| crystal | space group | case | theory | remark | formation energy [eV] |
|---|---|---|---|---|---|
| Ni₃₁Si₁₂ | P321, #150 | neutral Ni vacancy defect (site 8 of 8), Si-rich environment, 43 atoms per supercell | LAK | doubtful: it includes the strain energy of another functional's geometry | 0.29 |
| MgSn2HgTe4 | P2/m | neutral Li interstitial, 32-atom cell, from the pure elements | r2SCAN meta-GGA | - | -0.89 |
| Ge | P4₂/mnm, #136 | neutral single vacancy (site 2 of 2), 48 atoms per supercell, pure elements as reference | PET-OMat-S+D3(BJ) (machine-learned potential) | - | 2.36 |
| CuLa₂Si₂Zn | P-6m2, #187 | neutral Si on the Cu site, 24 atoms per supercell, pure elements as reference | AM05 | doubtful: it includes the strain energy of another functional's geometry | -1.22 |
| CHf₃N₄Zr₂ | R3m, #160 | neutral Hf vacancy defect (site 2 of 3), 30 atoms per supercell, pure elements as reference | r2SCAN meta-GGA | - | 4.61 |
| Al₃Hf₃PdRh₂ | P31m, #157 | neutral Al on the Rh site, 27 atoms per supercell, pure elements as reference | r2SCAN meta-GGA | - | 1.51 |
| HfN₄Ti₄ | I4/m, #87 | neutral Ti vacancy defect, 36 atoms per supercell, pure elements as reference | OFR2 | doubtful: it includes the strain energy of another functional's geometry | 3.29 |
| Rb5H3Cl2 | C2/m | neutral Cl vacancy, 30-atom cell, from the pure elements | DFT (PBEsol) | - | 4.43 |